Simulation summary

At the r²SCAN level, Mg4In4Sn in #139 shows a mass density of 5.36 g/cm3, an energy relative to competing phases of 55 meV atom⁻¹, a cohesive energy of 2.29 eV atom⁻¹ and a N(E_F) of 0.39 per eV per atom.